Crystal & Case & Theory & Remark & Transition-state energy referenced to the reactants at infinite separation [eV] & Reaction barrier from the adsorbed state [eV] \\
\hline
OH-terminated amorphous SiO$_{2}$ (4.1 OH nm⁻²) & reaction [C6H4N3]* + HfCp(NMe2)3 → NMe2* + [C6H4N3]Hf(C5H5)(NMe2)2 (HfCp(NMe2)3 = (cyclopentadienyl)tris(dimethylamido)hafnium) at a full inhibitor layer of benzotriazole (bound by benzotriazole + OH* → C6H4N3* + H2O; 2.1 per nm²), less one molecule per cell,, lateral cell area: 1.45 nm² & ωB97M-V//r²SCAN+rVV10 & not checked against measurements; an unconfirmed saddle; one patch of a glass that a learned potential made; the reference layer relaxed to a lower form; the slab has a lower form & -0.62 & 0.48 \\